Compound; Case; Method; Remark; Mean length of the Be atom's bonds to the host (in the top atomic layer (a site that bears an adatom)) [Å]; Average Be bond length to host neighbours at a threefold surface-layer site [angstrom]; Average Be–host bond length for Be in the third atomic layer [angstrom]; d̄_Be-host, fifth atomic layer [angstrom]
InN (0001) surface, 2×2, In adatoms, otherwise adsorbate-free; neutral Be atom on In's site, periodic surface cell, 1.30 nm²; r²SCAN+rVV10; "the polar slab has an unscreened field; the reference's carrier lies at the surface, so it depends on that one's depth"; 1.72; 1.73; 1.87; 1.86